At the rev-vdW-DF2 level, the Al(CH3CH(CH2)CH3)Cl adspecies on (110)-oriented RuAl ending in a mixed Al/Ru layer shows a d_Al–Cl of the adsorbed species of 2.25 angstrom.
At the r2SCAN meta-GGA level, Br migration by the interstitial mechanism in α-quartz GeO2 (P3121) (path: the lowest for long-range travel along one line, charge +1) (remark: not checked against measurements) shows a ΔP_min, lowest principal value of the transition-state elastic dipole tensor less the orientational average of the ground-state one (P > 0 for expansion) of -3.6 eV, a ΔP2 (ΔP1 ≤ ΔP2 ≤ ΔP3), principal values of the saddle-point elastic dipole minus the orientation-averaged ground-state dipole, positive = expansive of 3.4 eV and a maximum eigenvalue of the elastic dipole difference P_saddle − ⟨Pgs⟩, with ⟨ ⟩ the average over orientations (positive = expansive) of 5.6 eV.
At the optB88-vdW//rev-vdW-DF2 level, *IrCl3 → *IrCl2 + *Cl on Ir(111) predosed with zinc to 15.5 atoms nm⁻² (1.03 nm² surface supercell) (remark: the same calculation in rev-vdW-DF2 missed its lab check on clean surfaces' barriers; it may split as it lands) shows a transition-state energy relative to the adsorbed reactant of 0.13 eV.
At the PW6B95-D3(BJ)//ωB97X-D3(BJ) level, the gas-phase abstraction RuCl2(CO)3 + CH3 → RuCl(CO)3 + CH3Cl (remark: the same calculation in ωB97M-V missed its lab check on transition metals' reaction enthalpies) shows a ΔH_rxn at 298 K of -65.9 kJ mol⁻¹.
According to r2SCAN+rVV10 on rev-vdW-DF2 geometries, an ordered monolayer of the aminosilane C22H49NSi (O-H* + R-SiMe2(NMe2) → O-SiMe2R* + HNMe2, R = octadecyl) on Si(111), with one OH on each top Si atom (2.61 molecules/nm², 1 per cell) (remark: not checked against measurements) has an energy of reaction per attached molecule starting from the unfunctionalised substrate and the gas (negative if downhill) of -2.13 eV.
According to rev-vdW-DF2, the reaction MoH2(EtCp)2* → MoH2(cyclo[C(CH2CH2)CHCHCHCH])(EtCp)* + H* on Mo(110) precovered with 9.1 H per nm² (1.75 nm² surface supercell) (remark: this method missed its lab check on clean surfaces' barriers; an adsorbate's ring lies on the surface, and has nearly left its metal) has a transition-state energy relative to the adsorbed reactant of 0.93 eV.
At the HSE06 on r2SCAN+rVV10 geometries level, P42/nmc tetragonal HfO2 containing 6.25% titanium on the metal sites (epitaxially strained to the (001) plane of the polar phase at 0% biaxial strain, in its own lowest-energy orientation, single Hf30Ti2O64 SQS) (remark: not checked against measurements; the tetragonal cell is distorted, and is tetragonal only on average) shows a HOMO offset relative to the polar Pca2_1 film, with levels aligned at the anions of -0.13 eV and a ΔE_CBM vs polar Pca21 film (anion alignment) of 0.26 eV.
At the DD-r2SCAN level, Zr-site Cd (Cd_{Zr}) in monoclinic ZrO2 (spin magnetic moments of 1 and 0 μB in charge states -1 and -2, respectively) (remark: one charge is never the lowest (negative U)) shows a configuration-coordinate difference ΔQ between the q = -1 and q = -2 equilibrium geometries of 2.62 amu^½ Å and a ΔR_max between charge states -1 and -2 of 0.19 angstrom.